{"compound": "Ba3Pt2Zn2As4", "space_group": "C2/m, no. 12", "system": "(11-2) surface", "method": "r2SCAN", "work function φ [eV]": 3.21}
{"compound": "SnVO4", "space_group": "Cmmm, no. 65", "method": "Boltzmann equation in the hybrid HSE06", "remark": "without scattering by spins", "anisotropy factor κ_lat(max)/κ_lat(min) at T = 300 K from the BTE with the HSE06 hybrid functional": 1.83, "HSE06 Boltzmann-transport lattice thermal conductivity κl along the poorest-conducting direction at 300 K [W m⁻¹ K⁻¹]": 13.15, "mean phonon thermal conductivity at 300 K from Boltzmann transport with the HSE06 hybrid functional [W m⁻¹ K⁻¹]": 18.60, "HSE06 mean lattice thermal conductivity κ_lat at 300 K including boundary scattering in 50 nm grains [W m⁻¹ K⁻¹]": 10.9}
{"compound": "Ga2MoO6", "space_group": "P42/mnm, no. 136", "method": "HSE06", "computed minimum direct band gap [eV]": 2.00}
{"compound": "Ag2Ga2TeS3", "space_group": "C2, no. 5", "method": "G0W0 with spin-orbit coupling", "computed band gap [eV]": 1.97}
{"compound": "KPd2Pb2", "space_group": "I4/mmm, no. 139", "system": "(001) surface", "method": "r2SCAN", "work function φ [eV]": 2.40}
{"compound": "Lu2UO6", "space_group": "Immm, no. 71", "system": "(013) surface", "method": "r2SCAN", "surface energy per unit area [J m-2]": 1.01}
{"compound": "R-phase BiFeO3", "method": "HSE06 with independent particles", "HSE06 Abbe number": 15.3, "electronic dielectric constant ε∞ (HSE06, IPA)": 5.73, "optical absorption coefficient at 193 nm (HSE06 bands) [per μm]": 87.508}
{"compound": "β-Al2TiO5", "space_group": "Cmcm, no. 63", "method": "Boltzmann equation in r2SCAN", "fractional contribution of intermode tunnelling to κph at T = 300 K from the phonon Boltzmann equation in r2SCAN [%]": 6.75, "lowest directional κL at 300 K (r2SCAN, phonon BTE) [W m⁻¹ K⁻¹]": 11.51, "mean relative phonon linewidth at 300 K (BTE, r2SCAN) [%]": 2.43, "Tr(κL)/3 (r2SCAN, T = 300 K) [W m⁻¹ K⁻¹]": 12.39, "measured": "thermal conductivity 2 W/(m K) (orthorhombic, ceramic, 293 K)"}